Computed values

| compound | symmetry | functional | result |
|---|---|---|---|
| LuCu₁₆B₁₅S₃₂ | P4̄ | B3LYP | magnetic moment 0.00 Bohr magnetons per atom |
| La₄MgSi₄ | Pnma | r2SCAN meta-GGA | atomic volume 26.0 Å³ per atom |